| Crystal | Theory | Remark | Result |
|---|---|---|---|
| a-SiO0.26N1.16 | r2SCAN with HSE06's shift | a learned potential made the glass | calculated optical gap E_opt from Tauc extrapolation 4.58 eV; refractive index at a wavelength of 633 nm 1.963 |
| amorphous Al2O3-doped HfO2 (13 mol% Al2O3) | r2SCAN+rVV10 | a learned potential made the glass | ρ 8.328 g/cc; modulus of elasticity 153 GPa; avg. CN of cations 6.08; bond length (mean) 2.064 Å; energy of formation ΔEf -3.61 eV per atom |
| amorphous Ge25Sb25Te50 | r2SCAN with HSE06's shift | a learned potential made the glass | refractive index at a wavelength of 1550 nm 5.129 |
| a-Se52As27Ge13S8 | r2SCAN+rVV10 | a learned potential made the glass | ρ 4.126 g/cc; modulus of elasticity 15.8 GPa; ⟨CN⟩ 2.53; bond length (mean) 2.392 Å; energy of formation ΔEf -0.111 eV per atom |
| a-In0.73Sn0.16Zn0.11O1.525 | r2SCAN with HSE06's shift | a learned potential made the glass | refractive index at a wavelength of 633 nm 2.146 |
| a-Se60As28In12 | r2SCAN with HSE06's shift | a learned potential made the glass | refractive index at a wavelength of 1550 nm 2.945 |
| a-PbO-Al2O3-La2O3-TeO2 (22.4 mol% PbO, 8.8 mol% Al2O3 and 8.8 mol% La2O3, balance TeO2) | r²SCAN | a learned potential made the glass | static relative permittivity 18.5 |
| a-B0.53Al0.35Y0.12O1.5 | r2SCAN+rVV10 | a learned potential made the glass | ρ 2.887 g/cc; modulus of elasticity 81.4 GPa; avg. CN of cations 4.09; bond length (mean) 1.750 Å; energy of formation ΔEf -2.94 eV per atom |
| amorphous Si95Ca5 oxynitride with 73% N | r2SCAN with HSE06's shift | a learned potential made the glass | calculated optical gap E_opt from Tauc extrapolation 4.80 eV; refractive index at a wavelength of 633 nm 1.907 |
| a-In2O3-HfO2 (45 mol% HfO2, balance In2O3) | r2SCAN with HSE06's shift | a learned potential made the glass | refractive index at a wavelength of 633 nm 2.095 |
| a-SiO2-P2O5-TiO2 (18.7 mol% TiO2 and 17 mol% P2O5, balance SiO2) | r2SCAN+rVV10 | a learned potential made the glass | ρ 2.539 g/cc; modulus of elasticity 64.7 GPa; avg. CN of cations 4.17; bond length (mean) 1.646 Å; energy of formation ΔEf -2.79 eV per atom |
| a-Si0.43Al0.37Ca0.2O0.86N0.5 | r2SCAN with HSE06's shift | a learned potential made the glass | calculated optical gap E_opt from Tauc extrapolation 5.06 eV; refractive index at a wavelength of 633 nm 1.789 |
| amorphous Zn75Ga25 oxide | r2SCAN+rVV10 | a learned potential made the glass | ρ 5.410 g/cc; modulus of elasticity 93.1 GPa; avg. CN of cations 4.22; bond length (mean) 1.957 Å; energy of formation ΔEf -1.67 eV per atom |
| a-Si0.31C0.6H0.09 (2.423 g/cm3) | r2SCAN+rVV10 | a learned potential made the glass | modulus of elasticity 198 GPa; bond length (mean) 1.791 Å; energy of formation ΔEf 0.375 eV per atom; pressure -0.71 GPa |
| a-Ge0.1As0.4Se0.5 | r2SCAN+rVV10 | a learned potential made the glass | ρ 4.377 g/cc; modulus of elasticity 15.8 GPa; ⟨CN⟩ 2.61; bond length (mean) 2.430 Å; energy of formation ΔEf -0.0558 eV per atom |
| amorphous La2O3-doped SiO2 (3.1 mol% La2O3) | r²SCAN | a learned potential made the glass | static relative permittivity 4.27 |